First-principles data

Calculations on SbO (Pm-3m) with r2SCAN yield a V/N of 16.6 Å^3/atom.